Simulation summary

aqueous Si-Ge oxidation by CH3CO3H (SiGe cluster model: SiH2F-GeH3), reactants plus 3 explicit H2O, etchant conc. 1 M, multistep oxidative route; ωB97M-V/C-PCM//B3LYP-D4 (remark: this method missed its lab check); Gibbs free energy of association of the separated reactants into the reactant complex at 25 °C: 25.9 kJ/mol; Gibbs free energy change for forming the intermediate adduct from the separated reactants at 25 °C: 51.5 kJ/mol; Gibbs energy of the second transition state relative to the separated reactants (Si-O forms, Ge-O forms, Si-Ge breaks and O-O breaks, 25 °C): 83.3 kJ/mol; ΔG of the product complex vs. separated reactants (25 °C): -436.1 kJ/mol
neutral Si–O bond hydrolysis in Si(OH)3–OSiH3 (SiO2 cluster model) in water, 1 further explicit water, in pure water, associative path; PBE0-D3(BJ)/SMD//B3LYP-D4 (remark: this method missed its lab check); Gibbs free energy of association of the separated reactants into the reactant complex at 25 °C: 10.2 kJ/mol; relative Gibbs energy of TS1 (Si-O formation, 25 °C, separated reactants taken as zero): 101.2 kJ/mol; Gibbs free energy change for forming the intermediate adduct from the separated reactants at 25 °C: 92.2 kJ/mol; free energy at 25 °C of the transition state TS2 for Si–O cleavage with 2-fold H transfer relative to the reactants at infinite separation: 109.2 kJ/mol; ΔG of the product complex vs. separated reactants (25 °C): 26.4 kJ/mol
the aqueous cleavage of the Ga-Sb bond of GaCl2(H2O)-SbH2 (a cluster model of GaSb) by HF, 3 further explicit waters, etchant at 1 mol/L, a path on which the metal first binds the new group; ωB97M-V/C-PCM//B3LYP-D4 (remark: this method missed its lab check; includes the metal's uptake of water; the metal may hold too few waters); Gibbs free energy of association of the separated reactants into the reactant complex at 25 °C: 6.2 kJ/mol; ΔG‡(TS1) vs. separated reactants (Ga–F formation + H transfer, 25 °C): 39.9 kJ/mol; relative free energy ΔG of IM1 at 25 °C (bond still intact, new ligand other than water at the metal centre, separated reactants taken as zero): 13.6 kJ/mol; ΔG of TS2 vs. separated reactants (H transfer, 25 °C): 90.9 kJ/mol; ΔG(separated reactants → Int2) at 25 °C, with the bond still intact and a new ligand other than water on the metal: 79.2 kJ/mol; free energy at 25 °C of the third activated complex (cleavage of the Ga-Sb bond) with the separated reactants taken as zero: 62.1 kJ/mol
the aqueous cleavage of the Si-O bond of Si(OSiH3)(OH)2-OSiH3 (a cluster model of SiO2) by OH⁻ with N(CH3)4⁺, 3 further explicit waters, etchant at 1 mol/L, its parts already together, associative path; PBE0-D3(BJ)/SMD//B3LYP-D4 (remark: this method missed its lab check); Gibbs free energy of association of the separated reactants into the reactant complex at 25 °C: -27.6 kJ/mol; ΔG‡(TS1) vs. separated reactants (Si–O formation + H transfer, 25 °C): 35.6 kJ/mol; Gibbs free energy change for forming the intermediate adduct from the separated reactants at 25 °C: 4.7 kJ/mol; Gibbs energy of the Si–O cleavage transition state (TS2) at 25 °C measured from the reactants at infinite separation: 27.7 kJ/mol; ΔG of the product complex vs. separated reactants (25 °C): -28.0 kJ/mol
neutral Si–Ge bond hydrolysis in SiH(GeH3)F–GeH3 (SiGe cluster model) in water, extra explicit H2O: 3, medium: pure water, mechanism: associative; ωB97M-V/C-PCM//B3LYP-D4 (remark: this method missed its lab check); Gibbs free energy of association of the separated reactants into the reactant complex at 25 °C: 24.6 kJ/mol; free energy of intermediate 1 (adduct) at 25 °C with respect to the separated reactants: 75.5 kJ/mol; Gibbs energy of the Si–Ge cleavage transition state (TS2) at 25 °C measured from the reactants at infinite separation: 87.0 kJ/mol; G(INT2) − G(separated reactants) at 25 °C (bond broken, new group on the center): 82.6 kJ/mol; ΔG of the product complex vs. separated reactants (25 °C): -69.1 kJ/mol
aqueous-phase reaction of OH⁻ with SiF3-SiH3 (Si cluster model) that breaks the Si-Si bond, associative pathway, 3 additional explicit waters, etchant concentration 1 mol/L; ωB97M-V/C-PCM//B3LYP-D4 (remark: this method missed its lab check); Gibbs free energy of association of the separated reactants into the reactant complex at 25 °C: 41.7 kJ/mol; free energy of intermediate 1 (adduct) at 25 °C with respect to the separated reactants: 11.8 kJ/mol; G_rel of intermediate 2 (adduct, 25 °C, reference: reactants at infinite separation): -75.1 kJ/mol; Gibbs energy of the third transition state relative to the separated reactants (Si-Si breaks, 25 °C): -7.5 kJ/mol; Gibbs energy at 25 °C of the third reaction intermediate (bond broken, new group bonded to the center) minus that of the separated reactants: -24.6 kJ/mol; ΔG(isolated reactants → TS4 with 2 H transfers) at 25 °C: -22.0 kJ/mol
aqueous etching reaction in which HF acts with HCl to split the Si–N bond of Si(NHSiH3)2F-NHSiH3 (a model cluster for Si3N4), with 3 extra water molecules treated explicitly, 1 mol L⁻¹ preassembled etchant, via an associative pathway; LC-ωPBE-D3(BJ)/SMD//B3LYP-D4 (remark: this method missed its lab check); Gibbs free energy of association of the separated reactants into the reactant complex at 25 °C: 19.9 kJ/mol; relative Gibbs energy of TS1 (Si-F formation, 25 °C, separated reactants taken as zero): 29.8 kJ/mol; free energy of intermediate 1 (adduct) at 25 °C with respect to the separated reactants: -12.9 kJ/mol; ΔG of TS2 vs. separated reactants (H transfer, 25 °C): -11.3 kJ/mol; G_rel of intermediate 2 (adduct, 25 °C, reference: reactants at infinite separation): -24.4 kJ/mol; TS3 free energy referenced to the free reactants (Si-O bond making, 25 °C): -10.2 kJ/mol
rupture of the silicon–oxygen bond of the low-k organosilicate model compound Si(CH3)3-OSiH3 by the combined action of HF and H3O⁺ in an aqueous medium, with 3 extra waters treated explicitly, 1 mol L⁻¹ preassembled etchant, direct pathway involving no adduct; ωB97M-V/C-PCM//B3LYP-D4 (remark: this method missed its lab check); Gibbs free energy of association of the separated reactants into the reactant complex at 25 °C: 28.5 kJ/mol; G(TS) − G(separated reactants) for Si–F bond making, Si–O bond breaking and 3 H transfers at 25 °C: 80.7 kJ/mol; ΔG of the product complex vs. separated reactants (25 °C): 10.2 kJ/mol
aqueous-phase Si–O bond scission in the SiO2 cluster model Si(OH)3-OSiH3 by CH3COOH, associative pathway, 3 additional explicit waters, etchant concentration 1 mol/L; r2SCAN-D4/SMD//B3LYP-D4 (remark: this method missed its lab check); Gibbs free energy of association of the separated reactants into the reactant complex at 25 °C: 9.9 kJ/mol; relative Gibbs energy of TS1 (Si-O formation, 25 °C, separated reactants taken as zero): 67.1 kJ/mol; Gibbs free energy change for forming the intermediate adduct from the separated reactants at 25 °C: 61.5 kJ/mol; ΔG of the product complex vs. separated reactants (25 °C): 45.3 kJ/mol
aqueous cleavage of the Si-Si bond of Si(OSiH3)(SiH3)2-SiH3 (a cluster model of silicon under its native oxide) by water, extra explicit H2O: 3, medium: pure water, mechanism: associative; PBE0-D3(BJ)/SMD//B3LYP-D4 (remark: this method missed its lab check); Gibbs free energy of association of the separated reactants into the reactant complex at 25 °C: 22.8 kJ/mol; Gibbs activation energy ΔG‡ of TS1 measured from the separate reactants (2 H transfers with formation of the Si-O bond, 25 °C): 94.7 kJ/mol; free energy of intermediate 1 (adduct) at 25 °C with respect to the separated reactants: 95.1 kJ/mol; ΔG(TS2, Si–Si cleavage) vs. separated reactants at 25 °C: 107.4 kJ/mol; G(INT2) − G(separated reactants) at 25 °C (bond broken, new group on the center): 100.6 kJ/mol; ΔG of the product complex vs. separated reactants (25 °C): -49.8 kJ/mol
the aqueous oxidation of the Ge-H bond of Ge(SiH3)3-H (a cluster model of SiGe) by peracetic acid, 3 further explicit waters, etchant at 1 mol/L, one-step oxidation; LC-ωPBE-D3(BJ)/SMD//B3LYP-D4 (remark: this method missed its lab check); Gibbs free energy of association of the separated reactants into the reactant complex at 25 °C: 21.7 kJ/mol; free-energy barrier from the separated reactants for formation of the Ge–O and H–O bonds with cleavage of the Ge–H and O–O bonds at 25 °C: 145.0 kJ/mol; ΔG of the product complex vs. separated reactants (25 °C): -332.5 kJ/mol
the aqueous oxidation of the Ga-P bond of GaCl2(H2O)-PH2 (a cluster model of GaP) by Br2, 3 further explicit waters, etchant at 1 mol/L, multistep oxidation; ωB97M-V/SMD//B3LYP-D4 (remark: this method missed its lab check; includes the metal's uptake of water; the metal may hold too few waters); Gibbs free energy of association of the separated reactants into the reactant complex at 25 °C: 0.4 kJ/mol; Gibbs energy of the first transition state relative to the separated reactants (P-Br forms and Br-Br breaks, 25 °C): 37.1 kJ/mol; Gibbs energy of the intermediate relative to the separated reactants (with the bond whole and no new group other than water on the metal after the oxidant has split, 25 °C): -144.7 kJ/mol; ΔG of the product complex vs. separated reactants (25 °C): -231.9 kJ/mol